First-principles data

* InAs (001) in P42/mnm, No. 136, film thickness 6.5 Å: hybrid DFT (HSE06) average nearest-neighbour interatomic distance 2.631 angstrom, vertical distance between the film's topmost and bottommost nuclei 4.763 angstrom, minimum atomic pair distance r_min 2.624 angstrom
* Ti2NbSiC4 in P3m1, No. 156: DFT (PBEsol) electronic density of states near the Fermi level (within about 0.2 eV) 0.454 states/eV per atom, Hill shear modulus 64.94 GPa, E_VRH 174.5 GPa, elastic modulus C11 292.5 GPa, elastic modulus C12 132.9 GPa, elastic modulus C13 126.4 GPa
* ordered Sn0.0625Si0.4375Ge0.5 in Amm2, No. 38, neutral Si vacancy (VSi) (site 3 of 4), 48-atom supercell: DFT (r2SCAN) mean radial shift ⟨Δr⟩ of the defect's first neighbours (negative if inward) -0.161 angstrom, displacement d_max of the most displaced host atom 0.174 angstrom
* WBa2O5 in Pnma, No. 62, Mn substituting for W (MnW), substituted fraction x = 1/4: optB88-vdW (remark: doubtful: it includes the strain energy of another functional's geometry) substitution energy 4.8 eV
* VMoS2Se2 in P-6m2, No. 187: r²SCAN+rVV10 unit cell dimension a 3.247 angstrom, unit cell dimension c 12.57 angstrom
* Sr3Ir2Ga4 in C2/m, (010) surface, 6.7 Å film: DFT (PBEsol) average nearest-neighbour interatomic distance 2.664 angstrom, vertical distance between the film's topmost and bottommost nuclei 4.779 angstrom, minimum atomic pair distance r_min 2.382 angstrom
* SrCsSbBr6 in P312, No. 149, neutral Br vacancy (VBr), 27-atom supercell: vdW-DF-cx total magnetic moment per cell 1 μB, max. atomic spin moment ms 0.744 μB
* Sr2AsCl (11-20) in R-3m, No. 166, film thickness 11.1 Å: MACE-MPA-0 (machine-learned potential) γ_surf 0.6 J/m2
* Mn3Nb2Ti in P4/mmm, No. 123: DFT (r2SCAN) calculated band gap 0.0 eV
* ZrGeO4 (110) in I41/amd, No. 141, film thickness 11.9 Å: AM05 IP 7.5 eV
* Ti2Nb2Ge7Si in C2: DFT (LDA) electronic density of states near the Fermi level (within about 0.4 eV) 0.364 states/eV per atom
* SrAgZn in P-62m: PET-OMat-S (machine-learned potential) cell volume per atom 25 Å^3/atom